When the first transition state in the aqueous cleavage of the Si-P bond of Si(OH)3-PH2 (a cluster model of phosphorus-doped silicon) by water (3 further explicit waters, in pure water, associative path; at this point: Si-O forms) is calculated with ωB97M-V/SMD//B3LYP-D4, the Wiberg bond index of the Si–P bond to the leaving group is 0.90, the IAO net charge q(Si) of the central atom is 1.62 e, the IAO charge on the leaving P is -0.19 e and the bond order (Wiberg) of the nascent Si–O bond is 0.19.